Q: What does rev-vdW-DF2 give for Cu(110) with adsorbed O$_{2}$ and no other surface species or termination layer (coverage 0.93 per nm², reacted: split into 2 × O (on Cu), 1 O-O bond opened) (remark: the same calculation in r2SCAN+rVV10 missed its lab check; other products may be lower)?
A: The reactive adsorption energy E$_{ads}$ vs. gas-phase adsorbate (more negative = stronger binding) is -3.61 eV.

Q: What does one-shot HSE06 on r2SCAN+rVV10 orbitals and geometries give for an unsupported (110) slab of rutile TiO$_{2}$ (space group P42/mnm) containing 6 cation layers (1 Y (on Ti) + 1 H (interstitial) per 38 Å² 2×1 cell, clean faces, dopants at the film centre) (remark: not checked against measurements; the k-mesh can miss a band edge)?
A: The higher of the two faces' vacuum levels minus the valence band edge energy is 8.41 eV and the ionisation potential referenced to the lower of the two faces' vacuum levels is 7.97 eV.

Task: estimate the r2SCAN+rVV10 result for the etch step (*Ge)(*GeH)2GeI + HI(g) → (*GeH)2GeI2 + *GeH (HI breaking the Ge-Ge back bond) on Ge(110), with one H on each top Ge atom (1.36 nm² cell) (remark: other bonds change too).
Answer: zero-point energy correction to the barrier relative to the adsorbed reactant -0.03 eV, ΔZPE (separated reactants → TS) -0.02 eV and ΔZPE of reaction, from isolated reactants to product 0.06 eV

Q: What does LAK ΔSCF on r2SCAN geometries give for an Al atom (bonded to 6 O at 1.76 to 2.17 Å; bonded to the added O; 3.6 Å into the amorphous Al2O3 from the electrode's outer plane) at interstitial O (1.4 Å outside the electrode's outer plane) in a stack of a-Al$_{2}$O$_{3}$ between two W(110) contacts (6.2 extra O/nm²) (remark: atoms' shifts narrowly missed their lab check; one small model of the interface; the stack has a lower, rebuilt form; the shift's zero is unsure by a few tenths of an eV; the frozen core made Al's shifts 12% off in test molecules)?
A: The Al 2p XPS chemical shift from the mean binding energy 3–5.5 Å from the metal electrode in defect-free amorphous Al$_{2}$O$_{3}$ is -0.22 eV.